Computed values

## a-InGaZnO4 (cooling rate 270 K/ps), O atom (bonded to 2 In and 1 Ga; 3.56 Å from the defect) at interstitial H (charge +1; as a hydroxyl; nearest metals Ga at 2.4 Å, Zn at 2.6 Å, Ga at 2.6 Å, In at 2.7 Å and In at 2.7 Å)
r2SCAN results
remark: not checked against measurements; a learned potential made the glass; without the cell's charged background, about 0.2 eV higher per unit of positive charge; with the core hole its sign may differ
initial-state oxygen 1s core-electron binding energy minus its mean value in the film without defects: -0.07 eV
ΔEB(O 1s, initial state) with respect to the same site in the defect-free cell: 0.11 eV

## amorphous indium gallium oxide with an atomic In:Ga ratio of 3:1, O atom (bonded to 2 In and 1 Ga; 2.48 Å from the defect) at interstitial H (charge -1; as H on metal; nearest metals Ga at 1.7 Å, In at 1.7 Å, Ga at 2.6 Å, In at 2.9 Å and In at 3.4 Å)
r2SCAN results
remark: not checked against measurements; a learned potential made the glass; usually not the lowest form at this charge; includes a lasting rearrangement of the glass; without the cell's charged background, about 0.2 eV higher per unit of positive charge; with the core hole its sign may differ
initial-state oxygen 1s core-electron binding energy minus its mean value in the film without defects: -0.40 eV
ΔEB(O 1s, initial state) with respect to the same site in the defect-free cell: -0.28 eV